Calculated properties

SbOBr (P4/nmm), +3% biaxial strain in the (001) plane; r²SCAN+rVV10; V/N: 20.2 Å^3/atom